Formula	System	Method	Remark	Result
free-standing (011) slab of polar orthorhombic (Pca21) HfO2 with 8 cation layers	bulk P along [001], H2O surface density of 4 per 37 Å² on each of the two faces	PBEsol on r2SCAN+rVV10 geometries	not checked against measurements; some molecules are loosely bound and turn easily; sensitive to the arrangement of H	ΔE_vac (P+ surface minus P− surface) -1.10 eV
free-standing (001) slab of polar orthorhombic (Pca21) Hf0.5Zr0.5O2 with 6 cation layers	after uptake of 4 H2O on each of the two surfaces of a 26 Å² cell, polar axis [001], Hf and Zr occupying alternate planes, face polarity assigned from the original cut	LDA on r2SCAN+rVV10 geometries	not checked against measurements; the film left that phase as it relaxed, and what it became depends on the search; some molecules are loosely bound and turn easily; sensitive to the arrangement of H	ΔE_vac (P+ surface minus P− surface) 0.01 eV
a free-standing (111) film of 5 cation layers cut from polar orthorhombic (Pca21) ZrO2	polar axis c, with 1 NH3 taken up on each face per 46 Å² cell	r2SCAN+rVV10	not checked against measurements; sensitive to the arrangement of H	ΔE_vac (P+ surface minus P− surface) -1.41 eV; IE shift vs. bare film (from bulk E_v, avg. of both faces) -1.39 eV